Calculated properties

When the (100) surface of KTlS in P2₁/m (5.6 Å thick) is calculated with HSE06, the EA is 1.62 eV.
We ran DD-r2SCANH on magnesium-site copper (CuMg) in MgAgCl₃ in P3̄1m (1 of 6 replaced) (remark: doubtful) and found that its calculated widest DOS gap near the Fermi level EF is 4.073 eV.
We ran HSE06 on K₂PtAs₂ in Cmcm and found that its calculated band gap is 1.03 eV.
When HfZrTaTeSe₅ in Cm is calculated with HSE06+D3(BJ), the calculated band gap is 0.00 eV.
When Cd substituting for Ag (next to 8 Ca) in Ca6IrAg5 in C2/m (1 in 15) is calculated with HSE06, the electronic density of states near the Fermi level (within about 0.4 eV) is 0.497 states/eV per atom.
When mercury-site thallium (TlHg) in Mg₂HgZnS₄ in P3m1 (1 of 4 replaced) is calculated with LDA (remark: doubtful: the moment doesn't fit the electron count, so bands are partly filled on this k-mesh), the net μ_spin per cell is 0.553 μ_B and the highest spin moment of any atom is 0.089 μ_B.
When Ni₁₀HgAu in C2/m is calculated with PBEsol, the average distance from Au to its 12 nearest neighbors is 2.581 Å and the average distance from Hg to its 12 nearest neighbors is 2.594 Å.
When a neutral missing germanium atom (VGe) (site 1 of 7) in Sn₃Si₅CGe₇ in Cm (vs. pure elements, 48 atoms/cell) is calculated with PET-MAD-S 1.6 (machine-learned potential), the formation energy is 1.41 eV.
We ran PBEsol on gallium-site germanium (GeGa) in K₂LiGaF₆ in Fm3̄m (1 of 4 replaced) and found that its calculated widest DOS gap near the Fermi level EF is 4.052 eV and its calculated HOMO-LUMO gap is 0.455 eV.
When a neutral sulfur-on-platinum antisite (SPt) in PtSTe in C2/m (vs. pure elements, 36 atoms/cell) is calculated with r2SCAN+rVV10, the formation energy is 2.17 eV.
When Au substituting for Ta in 2H-TaSe2 in P63/mmc (1 in 8) is calculated with r²SCAN (remark: doubtful: the cells may differ in a second way, such as a distortion that only some of them made, so their differences needn't come from the stated change), the electronic density of states near the Fermi level (within about 0.4 eV) is 0.400 states/eV per atom.
When a sheet of PdSnS4 in P2/m (2 layers) is calculated with HSE12s, the calculated minimum direct band gap is 1.744 eV.